Calculated properties

r2SCAN+rVV10 gives the yttrium tin antimonide YSnSb₂ in P4/mmm, No. 123 (remark: doubtful: it includes the strain energy of another functional's geometry) a formation energy referenced to the Fm-3m phases of SnSb and YSb of 116.1 meV/atom.